Calculations on WMoO6 (space group Pmm2) (+1.5% biaxial strain in the (010) plane) with GGA-PBE yield an energy relative to the unstrained cell of 5.444 meV/atom and a mean in-plane stress, positive in tension of 4.206 GPa. Calculations on Bi2VSr (space group I4/mmm) (under biaxial strain of -1.5% in the (001) plane, other dimensions fixed) with SevenNet-0 (machine-learned potential) yield an energy relative to the unstrained cell of 4.426 meV/atom and a mean in-plane stress, positive in tension of -1.629 GPa. With GGA-PBEsol, we obtain for NbTaLi2O6 (space group R-3) (under biaxial strain of +2.4% in the (0001) plane, other dimensions fixed) an energy relative to the unstrained cell of 10.36 meV/atom and a mean in-plane stress, positive in tension of 6.773 GPa. Calculations on 4H-Ag (space group P63/mmc) (+4.5% shear strain between [1-100] and [0001]) with EAM (force field) yield an energy relative to the unstrained cell of 2.506 meV/atom and a shear stress of 1.021 GPa. With GGA-PBEsol, we obtain for VHfO4 (space group Cmmm) (under uniaxial strain of +1.6% in the [100] direction, other dimensions fixed) (remark: doubtful) an energy relative to the unstrained cell of 3.697 meV/atom. With GGA-PBEsol, we obtain for alpha-MgSO4 ([010] axis strained uniaxially by -1.5%) an energy relative to the unstrained cell of 1.136 meV/atom and a uniaxial stress, positive in tension of -1.787 GPa. With SevenNet-l3i5 (machine-learned potential), we obtain for Sn3Ge2SiN8 (space group Pm) (-0.75% uniaxial strain along [100]) an energy relative to the unstrained cell of 0.252 meV/atom and a uniaxial stress, positive in tension of -0.734 GPa. With PET-OMat-S (machine-learned potential), we obtain for AlGa3As3Sb (space group Cm) (under uniaxial strain of +1.6% in the [001] direction, other dimensions fixed) an energy relative to the unstrained cell of 2.097 meV/atom and a uniaxial stress, positive in tension of 1.673 GPa. Calculations on a 2D slab of PbFI (in-plane εxx = εyy = +0.75%) with GGA-PBE yield an energy relative to the unstrained cell of 0.388 meV/atom and a mean in-plane stress, positive in tension of 0.412 N/m. Calculations on GeBi4Te7 (space group P-3m1) (+3% biaxial strain in the (0001) plane, other dimensions held) with LDA yield an energy relative to the unstrained cell of 18.62 meV/atom and a mean in-plane stress, positive in tension of 2.944 GPa. Calculations on wurtzite BeTe ([11-20] axis strained uniaxially by +0.75%) with PET-OMat-S (machine-learned potential) yield an energy relative to the unstrained cell of 0.392 meV/atom and a uniaxial stress, positive in tension of 0.732 GPa. Calculations on Pd2CaP2 (space group I4/mmm) (+1% biaxial strain parallel to (001)) with PET-OMat-S (machine-learned potential) yield an energy relative to the unstrained cell of 1.373 meV/atom and a mean in-plane stress, positive in tension of 1.285 GPa. Calculations on Mg2Zn3O5 (space group Imm2) (+1% uniaxial strain along [100]) with MACE-MPA-0 (machine-learned potential) yield an energy relative to the unstrained cell of 0.465 meV/atom and a uniaxial stress, positive in tension of 1.194 GPa. Calculations on Ti2CaSrO6 (space group I-42m) ([110] axis strained uniaxially by -1%) with rigid-ion Morse (force field) yield an energy relative to the unstrained cell of 0.694 meV/atom and a uniaxial stress, positive in tension of -1.934 GPa. With rigid-ion Morse (force field), we obtain for cassiterite (SnO2) (-1% biaxial strain parallel to (001)) an energy relative to the unstrained cell of 3.115 meV/atom and a mean in-plane stress, positive in tension of -4.223 GPa. With MACE-MPA-0+D3(BJ) (machine-learned potential), we obtain for Al4PAsSb2 (space group Cm) (+2% biaxial strain in the (100) plane) an energy relative to the unstrained cell of 7.948 meV/atom and a mean in-plane stress, positive in tension of 2.514 GPa. With GGA-PBEsol, we obtain for Rb4GeS4 (space group P-43m) (under biaxial strain of -4.5% in the (001) plane, other dimensions fixed) an energy relative to the unstrained cell of 20.01 meV/atom and a mean in-plane stress, positive in tension of -2.574 GPa. Calculations on MoWS3Te (space group P3m1) (+1.5% biaxial strain parallel to (0001)) with PET-OMat-S+D3(BJ) (machine-learned potential) yield an energy relative to the unstrained cell of 6.377 meV/atom and a mean in-plane stress, positive in tension of 3.509 GPa. Calculations on a 2D slab of Sn2SeTe (in-plane εxx = εyy = +1%) with GGA-PBE yield an energy relative to the unstrained cell of 2.188 meV/atom and a mean in-plane stress, positive in tension of 0.659 N/m. With PBE+D3(BJ), we obtain for Sn2GeSi (space group P-4m2) (+1% biaxial strain parallel to (001)) an energy relative to the unstrained cell of 1.420 meV/atom and a mean in-plane stress, positive in tension of 0.825 GPa. With LDA, we obtain for GaIn3TeSe3 (space group Cm) ([001] axis strained uniaxially by +1%) an energy relative to the unstrained cell of 0.516 meV/atom and a uniaxial stress, positive in tension of 0.571 GPa. Calculations on Al2CaSrO6 (space group P4/mmm) (under uniaxial strain of +1.5% in the [001] direction, other dimensions fixed) with MACE-MPA-0 (machine-learned potential) yield an energy relative to the unstrained cell of 1.700 meV/atom and a uniaxial stress, positive in tension of 3.157 GPa. With PET-OMat-S (machine-learned potential), we obtain for NbTiO4 (space group Cmmm) ([001] axis strained uniaxially by +2%) an energy relative to the unstrained cell of 3.920 meV/atom and a uniaxial stress, positive in tension of 5.262 GPa. Calculations on MoWSe2Te2 (space group P-6m2) (under biaxial strain of -2.25% in the (0001) plane, other dimensions fixed) with PBE+D3(BJ) yield an energy relative to the unstrained cell of 14.91 meV/atom and a mean in-plane stress, positive in tension of -5.003 GPa.